Simulation summary

Sc₄SnSbTe₂ (P2/m, #10); r2SCAN-L (remark: doubtful: it includes the strain energy of another functional's geometry); E_f: -1.07 eV atom⁻¹
Ti₅Ga₃ (Cmmm, #65); rMS-RPBEl; E_f: -0.43 eV atom⁻¹
Zr₂TaGe₆ (C222, #21); r²SCAN; E_f: -0.42 eV atom⁻¹
Mg2Zn6S5Se3 (P3m1); PET-OMat-S (machine-learned potential); E_f: -0.90 eV atom⁻¹
Cs₃TaSe₃Te (Cmc2₁, #36); r²SCAN; E_f: -1.29 eV atom⁻¹
V₃CoNi₂Si₃ (P3m1, #156); RPA@r2SCAN; E_f: -0.01 eV atom⁻¹
MgRh6Pt (C2/m); r²SCAN (remark: doubtful: it includes the strain energy of another functional's geometry); E_f: -0.13 eV atom⁻¹
Co₂Cu₃Au₃ (P2/m, #10); r²SCAN; E_f: 0.11 eV atom⁻¹
Mg3CrO6 (R3); RPA@r2SCAN; E_f: -2.35 eV atom⁻¹
AsBi₃Se₂Te₄ (Imm2, #44); PET-MAD-S 1.6 (machine-learned potential); E_f: -0.03 eV atom⁻¹
ZnGa2SnO6 (P-6m2); SevenNet-0 (machine-learned potential) (remark: doubtful: it includes the strain energy of another functional's geometry); E_f: -1.39 eV atom⁻¹
PdPtAgZn (I4/mmm); GGA-PBEsol; E_f: -0.32 eV atom⁻¹
In₃GaTeSe₂S (Cm, #8), Cm chemical order, 50% hetero-pairs; SOGGA11 (remark: doubtful: it includes the strain energy of another functional's geometry); E_f: -0.40 eV atom⁻¹
Pt₂Cu (Fd3̄m, #227); r2SCAN+SOC; E_f: 0.22 eV atom⁻¹
InTi₄NiSe₈ (F4̄3m, #216); vdW-DF2 (remark: doubtful); E_f: -0.92 eV atom⁻¹
Ca₂MgHg₄Ga₃ (P4̄m2, #115); HSE (remark: doubtful: it includes the strain energy of another functional's geometry); E_f: -0.33 eV atom⁻¹
Al₆NP₄As (P3m1, #156); SevenNet-l3i5 (machine-learned potential); E_f: -0.57 eV atom⁻¹
Mg₂CoAl (P6₃/mmc, #194); HSE (remark: doubtful: it includes the strain energy of another functional's geometry); E_f: 0.08 eV atom⁻¹
In₃GaN₂As₂ (Cm, #8); vdW-DF-cx (remark: doubtful: it includes the strain energy of another functional's geometry); E_f: -0.11 eV atom⁻¹
K₂CaZrSe₄ (P2/m, #10); PET-MAD-S 1.6 (machine-learned potential); E_f: -1.78 eV atom⁻¹
Ta₃V₂CN₄ (P3m1, #156); RPA@r2SCAN; E_f: -1.00 eV atom⁻¹
Al₂Cu (I4/mmm, #139); r2SCAN+D3(BJ) (remark: doubtful: it includes the strain energy of another functional's geometry); E_f: -0.08 eV atom⁻¹; vs expt.: Al2Cu (θ, I4/mcm): formation enthalpy = -40.2 kJ/mol
LaCdIn (P63mc); PBEsol+D3(BJ) (remark: doubtful: it includes the strain energy of another functional's geometry); E_f: -0.48 eV atom⁻¹
Sn₄NO (I4₁md, #109); vdW-DF2; E_f: -0.01 eV atom⁻¹